DFT results

According to r2SCAN+SOC, CuAg₃Zn₂Sn₂S₈ (P1, #1) has a mixing energy relative to Cu₂ZnSnS₄ and Ag₂ZnSnS₄ in the Pmc21 structure of 5.959 meV/atom.